Simulation summary

1. silicon carbide (P63mc), one Al atom replacing one C atom at the (3,1)-type single Shockley SF on (0001), 4H polytype, Zhdanov notation read towards the Si face, charge state -1, referenced to its bulk cubic site on the lower-energy side of the polar fault: r2SCAN (VASP) (remark: not checked against measurements; uncertain by about 0.005 eV from the potential step across the fault) site energy (0.9 Å from the fault's middle towards the cation face, in cubic stacking) -0.092 eV, site energy (1.6 Å from the fault's middle towards the anion face, in cubic stacking) 0.016 eV, site energy (3.5 Å from the fault's middle towards the cation face, in hexagonal stacking) -0.033 eV, site energy (4.1 Å from the fault's middle towards the anion face, in hexagonal stacking) 0.019 eV, site energy (14.2 Å from the fault's middle towards the anion face, in hexagonal stacking) 0.052 eV